First-principles data

crystal; space group; case; theory; remark; formation energy relative to that of W's most stable site (extreme Cu-rich limit, where a native defect costs no energy) [eV]; formation energy relative to that of W's most stable site (extreme Al-rich limit, where a native defect costs no energy) [eV]; formation energy relative to that of W's most stable site (chemical potentials midway between their two extremes) [eV]
CuAl; C2/m, #12; point defect W(Al), Al 4i site having Cu as its 1NN at 2.43 Å, cell setting with β = 125°; r²SCAN; not checked against measurements; 0.84; 1.75; 1.30